free-standing (111) slab of polar orthorhombic (Pca21) HfO2 with 5 cation layers, clean slab at +1.5% equibiaxial strain, polar axis along [001] by LDA on r2SCAN+rVV10 geometries (remark: not checked against measurements; includes the effect of the field from its faces' net charge) -> excess energy per surface area (mean of both faces, relative to the equally strained crystal) 1.685 J/m², energy relative to the bulk monoclinic (P21/c) phase without strain 571.0 meV per cation
free-standing (001) slab of polar orthorhombic (Pca21) ZrO2 with 6 cation layers, c as the polar axis, each termination takes up 2 NH3 per cell of area 27 Å², terminations named for their as-cleaved polarity by LDA on r2SCAN+rVV10 geometries (remark: not checked against measurements; the film left that phase as it relaxed, and what it became depends on the search) -> excess energy per surface area (mean of both faces, relative to the crystal and free NH3 at 0 K) 0.071 J/m², energy relative to the bulk monoclinic (P21/c) phase and free NH3 at 0 K 59.7 meV per cation